Formula, Space group, System, Functional, Result
CsZnI₃, "Cmc2₁, #36", -, r2SCAN+rVV10, density 4.61 g/cm³; energy above competing phases 2 meV/atom; cohesive energy 2.52 eV/atom
CrRuB₈, "P2₁/c, #14", -, r2SCAN meta-GGA, formation energy -0.2 eV per atom
KTlO₂, "R3̄m, #166", -, HSE06 hybrid DFT, theoretical band gap 2.1 eV
SrSn2Bi, R-3m, (10-14) surface, r2SCAN+rVV10, surface energy 0.5 J/m²